First-principles data

compound  symmetry  system  theory  remark  ΔE_sub [eV]
HfSSe  P-1, triclinic  Cl replacing S, 1 in 12  rSCAN  doubtful: it includes the strain energy of another functional's geometry  -0.1
Mg2SnGeN4  Pmn21  Si substituting for Sn, 1 in 4  r2SCAN  -  -2.7
Ga7BAs4Sb4  Amm2, orthorhombic  Se replacing As (site 1 of 3), 1 in 8  HSE06  doubtful: it includes the strain energy of another functional's geometry  0.6
YMnGeO5  P-1, triclinic  Al replacing Ge, 1 in 4  PBEsol  -  -3.0
SrFe2In3  Cmcm, orthorhombic  Cu replacing Fe, 1 in 8  HSE06  not the ground state  -0.4
SrAl3Si  I4mm  Zn substituting for Si, 1 in 5  PBEsol  -  -0.3
rock-salt GaN  Fm-3m  Li substituting for Ga, 1 in 27  LDA  doubtful: it includes the strain energy of another functional's geometry  0.6
HfZr5N5  P-1, triclinic  Sn replacing Zr (site 3 of 3), 1 in 15  SevenNet-l3i5 (machine-learned potential)  -  4.1
ordered In0.5Al0.5P0.5As0.5  I212121, orthorhombic  Ge replacing Al, 1 in 8  MACE-MPA-0 (machine-learned potential)  -  1.5
Ni2B (dinickel boride)  I4/mcm, tetragonal  S replacing B, 1 in 8  HSE06  -  0.6
SnTe3  P4/mmm, tetragonal  Bi replacing Sn, 1 in 8  r²SCAN+SOC  doubtful  0.2
PbSnS3  Pnma  Bi substituting for Sn, 1 in 8  LDA  doubtful: it includes the strain energy of another functional's geometry  1.2
ordered K0.2Na0.8I  Immm, orthorhombic  Sr replacing K, 1 in 5  r²SCAN+SOC  doubtful: it includes the strain energy of another functional's geometry  1.4
Sc2WBiO8  Cmmm  S substituting for O (next to 2 Sc and 1 W), 1 in 16  PBEsol  -  3.7
β-indium monoselenide  -  Fe replacing In, 1 in 16  r²SCAN+rVV10  doubtful: it includes the strain energy of another functional's geometry  1.7
Ta2VO6  P42/mnm, tetragonal  F replacing O (site 2 of 2), 1 in 24  r²SCAN+D3(BJ)  not the ground state  0.8
Ti4N2AsSb  P-6m2, hexagonal  Si replacing As, 1 in 4  r2SCAN  -  1.1
alpha-molybdenum diboride  -  Zn replacing Mo, 1 in 8  PET-MAD-S 1.6 (machine-learned potential)  -  1.2
ordered AgCd0.5Zn1.5GaS4  P1, triclinic  Te replacing S (site 2 of 8), 1 in 16  r2SCAN  -  1.1
Be17Zr2  R-3m, rhombohedral  Ti replacing Zr, 1 in 4  r2SCAN  -  0.6
ordered In0.375Ga0.625As  Fmm2, orthorhombic  Sn replacing As (next to 4 Ga), 1 in 16  LDA  doubtful: it includes the strain energy of another functional's geometry  1.2
magnesium metagermanate ilmenite  -  Pb replacing Mg, 1 in 8  r2SCAN  -  6.2
CdHg2STe2  Cm  Mg substituting for Cd, 1 in 6  MACE-MPA-0 (machine-learned potential)  -  -1.1
Ba4SbBiO  I4mm  S substituting for Sb, 1 in 5  PET-OMat-S (machine-learned potential)  -  -0.8